SrCu2O2 (space group I41/amd) (+1% uniaxial strain along [001]) was studied in HSE03, where its calculated energy band gap equals 3.0 eV. Experimentally, unstrained SrCu2O2 (tetragonal, I41/amd) has a band gap of 3.3 eV (direct).
Within DFT-HSE06, α-SrSiO3 (space group C2/c) (-0.8% biaxial strain in the (100) plane) is found to have a calculated energy band gap of 6.4 eV.
CaF₂ (space group No. 225) (uniaxial strain ∥ [110]: -1.5%) was studied in DFT-PBEsol, where its calculated energy band gap equals 7.3 eV. When unstrained CaF2 (Fm-3m) is measured, the band gap is 12.6 eV.
Ga₃AlN₃As (space group No. 160) was studied in HLE17 (remark: doubtful: the gap is so narrow that the bands may be crossed or inverted), where its calculated energy band gap equals 0.0 eV.
Within DFT-HSE06, Ba₂Ca₂As₂O (space group No. 139) is found to have a calculated energy band gap of 1.1 eV.
zincblende BeS (+0.75% isotropic strain within the (110) plane) was studied in DFT-HSE06, where its calculated energy band gap equals 4.1 eV. Experimentally, unstrained BeS (F-43m) has a band gap of 5.5 eV.
anti-ThCr2Si2-type Gd₂BiO₂ ((001) plane strained biaxially by +2%, remaining dimensions unchanged) was studied in DFT-HSE06, where its calculated energy band gap equals 0.0 eV.
Within PBEsol+D3(BJ), MgIn2Te4 (space group P-42m) is found to have a calculated energy band gap of 0.8 eV.
ZrTi2GeO8 (space group I-4) was studied in DFT-HSE06, where its calculated energy band gap equals 4.1 eV.
Within DFT-r2SCAN, TiZrSn₂As₂ (space group No. 99) (keeping the TiZrSn₂Sb₂ lattice) is found to have a calculated energy band gap of 0.0 eV.
In₂GaAsPSb (space group No. 8) was studied in DFT-HSE06, where its calculated energy band gap equals 0.5 eV.
Within DFT-r2SCAN, Li₃PTeSe₃ (space group No. 8) (+1.5% isotropic strain within the (100) plane) is found to have a calculated energy band gap of 1.9 eV.
B₄PAsSb₂ (space group No. 160) was studied in GW (G0W0@HSE06), where its calculated energy band gap equals 1.3 eV.
Rh₃Ag₂Sb (space group No. 164) was studied in DFT-HSE06, where its calculated energy band gap equals 0.0 eV.
MgWS₄ (space group No. 13) (-3% isotropic strain within the (100) plane) was studied in DFT-PBEsol, where its calculated energy band gap equals 0.0 eV.
Within DFT-PBEsol, ScSnTe (space group No. 129) (-0.5% isotropic strain within the (001) plane) is found to have a calculated energy band gap of 0.0 eV.